Computed values

1. tetragonal SiS2 [I-42d], neutral S vacancy, 30-atom cell, Si-rich: PBE+D3 (remark: doubtful: it includes the strain energy of another functional's geometry) defect formation enthalpy ΔHf 1.43 eV
2. VWO4 [Pc]: GGA-PBEsol (remark: doubtful: it includes the strain energy of another functional's geometry) ΔEf -2.16 eV atom⁻¹
3. Al2Ga4Se3S3 [Cm]: PET-OMat-S+D3(BJ) (machine-learned potential) K0 32 GPa
4. WC-type NbN [P-6m2], neutral B interstitial, under -0.8% of biaxial strain in the (0001) plane, 36-atom cell: GGA-PBE (remark: doubtful) average DOS within approximately ±0.4 eV of the Fermi level 0.206 states/eV per atom